PBE+U run on BaEuZr2O6 (P4/mmm) finished: largest spin moment on one atom = 6.740 μB